Computed values

Task: estimate the DFT (PBEsol) result for YIn3O6 (yttrium indium oxide) (space group No. 146) (remark: doubtful).
Answer: hole conductivity effective mass (directional harmonic mean) 3.464 m_0

Q: What does DFT (r2SCAN) give for MgZn4O5 (magnesium zinc oxide) (space group No. 119) (external pressure of 2.5 GPa)?
A: The hole conductivity effective mass (directional harmonic mean) is 0.784 m_0.

Q: What does DFT-LDA give for LaScAlBiO6 (space group Pm)?
A: The hole conductivity effective mass (directional harmonic mean) is 2.460 m_0.

Task: estimate the DFT-LDA result for WMo4S10 (tungsten molybdenum sulfide) (space group No. 8).
Answer: hole conductivity effective mass (directional harmonic mean) 0.665 m_0

Q: What does GLLB-SC give for Cs2HfI6 (cesium hexaiodohafnate) (space group No. 225) (remark: doubtful)?
A: The hole conductivity effective mass (directional harmonic mean) is 0.998 m_0.

Q: What does SCAN give for a 2D form of PbBi2Se4 (lead bismuth selenide) (uniaxially strained in-plane by +2%, normal to a shortest lattice vector)?
A: The hole conductivity effective mass (directional harmonic mean) is 0.788 m_0, the total energy per atom referenced to zero strain is 2.234 meV atom⁻¹ and the in-plane uniaxial stress (+ tensile, − compressive) is 1.642 N/m.

Q: What does PBE+U give for LiCoOSe (space group No. 160) (remark: doubtful)?
A: The hole conductivity effective mass (directional harmonic mean) is 3.714 m_0.

Q: What does DFT (PBEsol) give for Ge4SnSiN8 (space group No. 160) ((0001) in-plane biaxial strain of +0.5%)?
A: The hole conductivity effective mass (directional harmonic mean) is 0.717 m_0, the total energy per atom referenced to zero strain is 0.804 meV atom⁻¹ and the avg. in-plane stress (+ = tension) is 2.778 GPa.

Q: What does revPBE give for SnS2 (stannic sulfide) (space group No. 122)?
A: The hole conductivity effective mass (directional harmonic mean) is 0.509 m_0.

Task: estimate the revPBE result for YFeO3 (YFO) (space group No. 161) (remark: doubtful).
Answer: hole conductivity effective mass (directional harmonic mean) 2.246 m_0

Q: What does rVV10 give for GeZnO2 (space group P4mm) (remark: doubtful)?
A: The hole conductivity effective mass (directional harmonic mean) is 0.862 m_0.

Task: estimate the DFT (PBEsol) result for NaLiNb2O6 (sodium lithium niobium oxide) (space group No. 146).
Answer: hole conductivity effective mass (directional harmonic mean) 2.671 m_0

Task: estimate the PBE+D3(BJ) result for ZrPtS4 (zirconium platinum sulfide) (space group No. 10) (uniaxially strained by +2% along [010]).
Answer: hole conductivity effective mass (directional harmonic mean) 0.503 m_0, total energy per atom referenced to zero strain 3.539 meV atom⁻¹ and applied uniaxial stress (σ > 0 for tension) 2.913 GPa

Task: estimate the DFT-LDA result for Sn2HfS6 (tin hafnium sulfide) (space group No. 164) (remark: doubtful).
Answer: hole conductivity effective mass (directional harmonic mean) 0.799 m_0

Q: What does DFT (PBE) give for Y2Al3N5 (yttrium aluminum nitride) (space group No. 166)?
A: The hole conductivity effective mass (directional harmonic mean) is 0.426 m_0.

Q: What does DFT-LDA give for CdSn5S6 (cadmium tin sulfide) (space group No. 6) (+1.5% (010) biaxial strain, out-of-plane dimension fixed)?
A: The hole conductivity effective mass (directional harmonic mean) is 0.401 m_0.